Task: estimate the r2SCAN ΔSCF on r2SCAN+rVV10 geometries result for a surface O atom (bonded to H and Si, and to Hf of the adsorbate; level with the adsorbate-free surface's top heavy atom; one of 2 alike) beside intact adsorbed HfF4 on Si(100)-(2×1):H,OH with one of each on every dimer and all OH along the same edge of the row (coverage = 0.85/nm2) (remark: its lab check passed, but had no case like this).
Answer: core-level O 1s binding energy (from the vacuum level of the adsorbate-free surface, calibrated to one measured line) 537.46 eV

Task: estimate the r2SCAN+rVV10 result for the reaction Si-CH3 + HF → Si-F + CH4 of one molecule with one Si-CH3 bond in porous OSG low-k dielectric (SiCOH) with Si:CH3 = 3:2 (represented by Si27C18O45H54) (one representative 1.84 Å Si–C bond, first shell of attacked Si: 3 O + 1 C, of leaving C: 3 H + 1 Si at 110°, 111° and 112° from the bond, values for the reacted structure) (remark: the glass is a bond-switching model).
Answer: distance from the attacked Si to the molecule's F 1.59 Å

Q: What does PBEsol on rescaled r2SCAN geometries give for a freestanding [110]-oriented nanowire, 1.46 nm in diameter, of AlNi (space group No. 221) (wire stoichiometry Al29Ni29, 58 atoms in the 1D unit cell, temperature 300 K, axial current flow) (remark: not checked against measurements; a slightly lower magnetic state may exist)?
A: The ballistic conductance (Fermi level shifted by -0.2 eV) is 13.3 G₀, the ballistic conductance (Fermi level shifted by -0.1 eV) is 13.7 G₀, the ballistic conductance (Fermi level shifted by +0.1 eV) is 16.2 G₀ and the ballistic conductance (Fermi level shifted by +0.2 eV) is 16.4 G₀.

Task: estimate the transition-state theory on rev-vdW-DF2//r2SCAN+rVV10 result for tris(cyclopentadienyl)lanthanum adsorbed on amorphous Si3N4, surface groups: 4.3 NH2/nm² + 4.3 NH/nm² (surface cell area 1.16 nm²) (remark: not checked against measurements; one patch of a glass that a learned potential made; the slab has a lower form).
Answer: Arrhenius activation energy of molecular desorption (250 °C) 1.30 eV, log10 of the rate constant of molecular desorption in s⁻¹ (150 °C) 3.3, log10 of the rate constant of molecular desorption in s⁻¹ (250 °C) 6.3, log10 of the rate constant of molecular desorption in s⁻¹ (350 °C) 8.3 and log10 of the rate constant of molecular desorption in s⁻¹ (450 °C) 9.7

Q: What does ωB97M-V/SMD//B3LYP-D4 with no outer waters give for aqueous [HfCl(OH)3(H2O)2] (distorted octahedral, singlet)?
A: The intrinsic atomic orbital charge on Hf is 1.61 e, the intrinsic atomic orbital charge on the Cl ligand is -0.58 e, the mean intrinsic atomic orbital charge per hydroxide ligand is -0.46 e, the mean intrinsic atomic orbital charge per water ligand is 0.18 e and the intrinsic atomic orbital charge on the most positive H is 0.440 e.

Task: estimate the transition-state theory on RPBE with r2SCAN+rVV10's prefactor result for a single Mo adatom at a B step (with a triangular microfacet) of Ir(111) (remark: the same calculation in r2SCAN+rVV10 missed its lab check on barriers).
Answer: rate per path of hopping along the step's foot (25 °C) 0.45 s⁻¹, rate per path of hopping along the step's foot (100 °C) 150 s⁻¹, rate per path of hopping along the step's foot (250 °C) 110000 s⁻¹ and rate per path of hopping along the step's foot (400 °C) 4.5e+06 s⁻¹

Task: estimate the rev-vdW-DF2 result for *RuOF2 → *RuOF + *F over Ru(0001) (remark: this method puts whole depositions too far uphill).
Answer: reaction energy (each species adsorbed separately) -0.18 eV

Q: What does HSE06 on r2SCAN+rVV10 geometries give for a freestanding (111)-oriented film of cubic HfO2 (P-43m, 3 cation layers thick) (adsorbate-free, no symmetry breaking allowed) (remark: not checked against measurements; keeps its phase only while its symmetry is held; the k-mesh can miss a band edge)?
A: The electron affinity (from the bulk band edge, face with the higher vacuum level) is 2.40 eV and the electron affinity (from the bulk band edge, face with the lower vacuum level) is 2.37 eV.

Task: estimate the ωB97X-D3(BJ) result for gaseous GeCl3(NH2) (name: aminotrichlorogermane).
Answer: zero-point energy 0.830 eV, lowest harmonic wavenumber 99 cm-1 and highest harmonic wavenumber 3673 cm-1

Q: What does transition-state theory on r2SCAN+rVV10 give for the reaction C4H9* + H2 → C4H10 + H* at a full inhibitor layer of butanethiol (bound by BuSH → C4H9* + S* + ½ H2; 2.7 per nm²) on bare tungsten(110) (1.48 nm² surface unit cell, gas-phase pressure of 10 Pa) (remark: this method missed its lab check on layers' densities and losses; a higher saddle may lie on the way; the loss may only thin the layer)?
A: The log10 of the net rate per site in s⁻¹, ignoring competing reactions (150 °C) is -0.3, the log10 of the net rate per site in s⁻¹, ignoring competing reactions (250 °C) is 2.0, the log10 of the net rate per site in s⁻¹, ignoring competing reactions (350 °C) is 2.4 and the log10 of the net rate per site in s⁻¹, ignoring competing reactions (450 °C) is 2.5.

Task: estimate the r²SCAN result for a Ga atom (neighbours O at 1.95, 1.97, 2.05, 2.07 and 2.07 Å; H at 1.70 Å; nearest metal Ga at 3.02 Å; 1.7 Å from the defect) at interstitial H (charge -1; as H on metal; nearest metals Ga at 1.7 Å, Zn at 1.8 Å, Ga at 2.9 Å, Zn at 2.9 Å and Ga at 3.2 Å) in amorphous InGaZnO4 (remark: such values missed their lab check; a learned potential made the glass; usually not the lowest form at this charge).
Answer: quadrupole coupling C_Q of ⁷¹Ga 7.4 MHz and field-gradient asymmetry η 0.58

Task: estimate the r2SCAN-D4//ωB97X-D3(BJ) result for gaseous SnCl3(OCH2CF3) (name: trichloro(2,2,2-trifluoroethoxo)tin) (remark: not checked against measurements).
Answer: vertical ionization energy 10.68 eV, adiabatic ionization energy 10.12 eV, vertical electron affinity 1.18 eV, adiabatic electron affinity 2.66 eV and anion vertical detachment energy 3.86 eV

Task: estimate the PBE0-D3(BJ)/SMD//B3LYP-D4 with no outer waters result for the aqueous conversion of [Sr(OH)(H2O)7]⁺ (distorted square antiprismatic, singlet) to [Sr(OH)(H2O)6]⁺ (pentagonal bipyramidal, singlet) (liquid water as the balancing species) (remark: not checked against measurements).
Answer: standard Gibbs energy change at 25 °C 9.5 kJ/mol

Q: What does transition-state theory on ωB97M-V//r2SCAN+rVV10 give for the reaction O-H* + SiMe2Cl2 → O-SiMe2Cl* + HCl (SiMe2Cl2 = dichlorodimethylsilane) on amorphous SiO2 with 4.1 OH per nm² (1.45 nm² cell, gas at 10 Pa) (remark: r2SCAN+rVV10 missed its lab check on sticking probabilities; one patch of a glass that a learned potential made; the adsorbed and transition states count from slightly different forms of the surface; the reference surface relaxed to a lower form; the slab has a lower form)?
A: The log10 of the net rate per site in s⁻¹, ignoring competing reactions (150 °C) is -4.6, the log10 of the net rate per site in s⁻¹, ignoring competing reactions (250 °C) is -3.9, the log10 of the net rate per site in s⁻¹, ignoring competing reactions (350 °C) is -3.4 and the log10 of the net rate per site in s⁻¹, ignoring competing reactions (450 °C) is -3.1.

Q: What does r2SCAN+rVV10 give for a polar o-phase (Pca21) Hf0.5Zr0.5O2 (011) film with 8 layers of metal ions and vacuum on both sides (polar direction c, Hf/Zr/Hf/Zr plane sequence, each surface loses 3 O and gains as many NH per 37 Å² cell) (remark: not checked against measurements; it may have no barrier to the lower form; only metastable)?
A: The mean bond length in cation layer 1 (counted from the polarization's positive face) is 2.150 Å, the mean bond length in cation layer 2 (counted from the polarization's positive face) is 2.164 Å, the mean bond length in cation layer 3 (counted from the polarization's positive face) is 2.163 Å, the mean bond length in cation layer 4 (counted from the polarization's positive face) is 2.124 Å, the mean bond length in cation layer 5 (counted from the polarization's positive face) is 2.125 Å and the mean bond length in cation layer 6 (counted from the polarization's positive face) is 2.135 Å.

Task: estimate the ωB97M-V//ωB97X-D3(BJ) result for the gas-phase dissociation SeH(iPr)⁻ (in loosely held pieces) → SeH + iPr⁻ (remark: not checked against measurements; the ion is at best metastable).
Answer: dissociation energy at 0 K 2.56 eV

Q: What does r2SCAN ΔSCF on r2SCAN+rVV10 geometries give for an O atom (bonded to 2 O) of intact adsorbed O3 on clean Si-Co-Si trilayer-terminated CoSi2(111) (coverage = 0.91/nm2) (remark: its lab check passed, but had no case like this; at best metastable, as a reacted form is lower)?
A: The core-level O 1s binding energy (from the Fermi level, calibrated to one measured line) is 532.09 eV.

Task: estimate the r2SCAN + Boltzmann transport with electron-phonon scattering result for BaCd (space group No. 221) (remark: this method missed its lab check on Hall coefficients for a constant mean free path).
Answer: ordinary weak-field Hall coefficient at 295 K (negative if electron-like) 0.632 ×10⁻¹⁰ m³/C and phonon-limited Hall mobility at 295 K 2.4 cm²/(V s)

Q: What does GGA-PBEsol give for antipolar orthorhombic (Pbca) HfO2 with Ti on 6.25% of the cation sites (clamped to the polar phase's (111) plane at -1% biaxial strain, in its own lowest orientation, one quasi-random Hf30Ti2O64 cell) (remark: not checked against measurements)?
A: The energy relative to the polar Pca21 film is -18.9 meV per formula unit.

Q: What does scalar-relativistic r2SCAN give for a pair of neutral Ti and Cs atoms in vacuum (spin-polarized (unrestricted), lowest state found)?
A: The expectation value of S² (0.7 Å apart) is 0.75, the expectation value of S² (0.8 Å apart) is 0.75, the expectation value of S² (0.9 Å apart) is 0.75, the expectation value of S² (1 Å apart) is 3.76, the expectation value of S² (1.1 Å apart) is 3.76 and the expectation value of S² (1.2 Å apart) is 8.76.

Task: estimate the r²SCAN result for an O atom (bonded to 2 In and 1 Ga at 1.84 to 2.18 Å) in amorphous phase of In-Ga-Zn-O with 2:1:1 cation stoichiometry (quenched sample no. 6, free of defects) (remark: such values missed their lab check; a learned potential made the glass).
Answer: quadrupole coupling C_Q of ¹⁷O 5.44 MHz and field-gradient asymmetry η 0.52

Q: What does r²SCAN give for an O atom (bonded to 2 In and 1 Ga; 3.99 Å from the defect) at an O vacancy holding one H (charge -1; as H on metal; the missing O was bonded to 1 In and 2 Zn; nearest metals Zn at 1.6 Å, Zn at 1.9 Å, In at 2.0 Å, Zn at 3.0 Å and Zn at 3.1 Å) in amorphous In-Ga-Zn oxide (In:Ga:Zn = 1:1:2) (remark: such values missed their lab check; a learned potential made the glass; it may ionize in a larger cell; metals trap two of the electrons, and in HSE06 such forms are almost never as stable as charge +1)?
A: The quadrupole coupling C_Q of ¹⁷O is 5.14 MHz and the field-gradient asymmetry η is 0.40.

Q: What does B2GP-PLYP-D3(BJ)//ωB97X-D3(BJ) give for the dissociation of an isolated HfS2 molecule into HfS and S⁻ upon capture of a free electron (remark: not checked against measurements)?
A: The thermochemical threshold energy at 0 K is 2.59 eV.

Q: What does r2SCAN+rVV10 give for the reaction Ge2H6(g) → Ge2H5* + H* (dissociative adsorption) at the two atoms of one dimer (bare Ge and bare Ge) on clean Si(001)-(2×1) surface (2.36 nm² supercell)?
A: The length of the new Ge-Ge bond in the product is 2.42 Å and the length of the new H-Ge bond in the product is 1.54 Å.

Q: What does rev-vdW-DF2//r2SCAN+rVV10 give for hexafluorobutadiene adsorbed on AlN(0001), with NH2 on three in four of the top Al atoms and NH3 on the rest (adsorbed as the whole molecule, 1.00 per square nanometre) (remark: not checked against measurements; the slab has an unscreened polarization field; at best metastable, as a reacted form is lower in r2SCAN+rVV10)?
A: The adsorption energy (negative if bound) is -0.37 eV.

Q: What does transition-state theory on r2SCAN+rVV10 give for the reaction Si-N + H2 → Si-H + H-N of one molecule with one Si-N bond in H-containing amorphous SiBCN (8 at.% H, simulated as Si28B24N54C8H10) (single 1.97 Å bond chosen for low E_TS, 4 N around the attacked Si, 1 B and 3 Si around the leaving N, whose other bonds make 82°, 106° and 126° with this one) (remark: not checked against measurements; the glass is a bond-switching model; this glass's gap and easiest reactions may be those of defects; no tunnelling or back reaction)?
A: The log10 of the rate constant in s⁻¹ (once the molecule is beside the bond, 400 °C) is 3.0, the log10 of the rate per bond in s⁻¹ (in equilibrium with the gas at 1 bar, 400 °C) is 0.0, the log10 of the rate constant in s⁻¹ (once the molecule is beside the bond, 900 °C) is 6.0 and the log10 of the rate per bond in s⁻¹ (in equilibrium with the gas at 1 bar, 900 °C) is 3.0.

Task: estimate the r2SCAN+rVV10 result for a self-supporting (112)-cut sheet of tetragonal anatase (I41/amd) TiO2 made up of 8 layers of cations (zero adsorbate coverage) (remark: not checked against measurements; these methods wrongly put other TiO2 phases below rutile).
Answer: energy relative to the bulk rutile (P42/mnm) phase 264.5 meV per cation and energy of the crystal that it was cut from relative to the bulk rutile (P42/mnm) phase -4.3 meV per cation

Q: What does LDA on r2SCAN+rVV10 geometries give for (0001)-oriented wurtzite-type AlN between Zr-terminated ZrB2(0001) electrodes at zero bias (8 cation layers thick, AlB2-type ZrB2 strained to match the film, abrupt interfaces, single domain) (remark: the same calculation in r2SCAN+rVV10 missed its lab check; includes any change in the interface's bonding)?
A: The change in the electron barrier on polarization switching (pointing away from the electrode minus toward it) is -2.05 eV.

Task: estimate the DFT-LDA result for B-Y co-doped h-BN-like AlN (16.7% B, 16.7% Y of cation sites), constrained to be planar (no applied stress, one SQS realization with cell contents Al32B8Y8N48) (remark: not checked against measurements).
Answer: energy relative to the wurtzite phase 256.3 meV per formula unit

Q: What does GGA-PBEsol give for a freestanding [111]-oriented nanowire, 0.73 nm in diameter, of Pt (space group No. 225) (19 atoms per unit cell)?
A: The share of the bulk's bonds lost in the ideal cut (bonds of up to 3.32 Å) is 37 % and the share of undercoordinated atoms in the ideal cut is 95 %.

Task: estimate the CCSD(T)//ωB97X-D3(BJ) result for dissociative electron capture by gaseous Os(OH)4 to form the Os(OH)3⁻ anion and neutral OH (remark: not checked against measurements; a ground state's spin is unsure).
Answer: thermochemical threshold energy at 0 K 1.80 eV

Task: estimate the GGA-PBEsol result for randomly distributed H interstitials in Co (space group No. 194) (c = 12.0/100 per lattice site, FM starting guess).
Answer: density 9.32 g/cm³ and volume change from the perfect crystal with as many sites (uncertain by 0.5 points or more) 2.2 %